Calculated properties

Within r2SCAN+rVV10, tin(IV) sulfide (space group R-3m) is found to have a G-modulus of 23.0 GPa, a Young's modulus E of 56.7 GPa, a Poisson's ratio σ of 0.23, a ρ_calc of 4.38 g/cm³, a bulk modulus of 25.0 GPa and a universal elastic anisotropy index of 5.1. As measured, SnS2 (P-3m1) has a density of 4.47 g/cm³ and a bulk modulus of 27.9 GPa. La2Nb2Ge2N (space group I4/mmm) was studied in DFT-r2SCAN, where its G-modulus equals 58.3 GPa, its Young's modulus E equals 147 GPa, its Poisson's ratio σ equals 0.26, its ρ_calc equals 7.06 g/cm³, its bulk modulus equals 99.5 GPa and its universal elastic anisotropy index equals 0.35. Within DFT-r2SCAN, Pd5Si (space group C2/m) is found to have a G-modulus of 45.5 GPa, a Young's modulus E of 126 GPa, a Poisson's ratio σ of 0.38, a ρ_calc of 10.6 g/cm³, a bulk modulus of 174 GPa and a universal elastic anisotropy index of 1.8. When Pd5Si (monoclinic, P21) is measured, the density is 10.76 g/cm³ (calculated from X-ray cell). KNbSi2O7 (space group P4bm) was studied in DFT-r2SCAN, where its G-modulus equals 59.0 GPa, its Young's modulus E equals 150 GPa, its Poisson's ratio σ equals 0.27, its ρ_calc equals 3.19 g/cm³, its bulk modulus equals 94.4 GPa and its universal elastic anisotropy index equals 0.81.